PBEsol run on Pd4PtS (C2/m) finished: volume = 14 Å³ per atom
PBEsol run on In8P3Sb5 (Cm), Cm order with 46% unlike pairs finished: volume = 31 Å³ per atom
MACE-MPA-0 (machine-learned potential) run on Ti6CSb (R-3) finished: volume = 16 Å³ per atom
r²SCAN run on ordered Hg0.5Zn0.5Se (Cm), +0.75% uniaxial deformation along [11-20] finished: volume = 26 Å³ per atom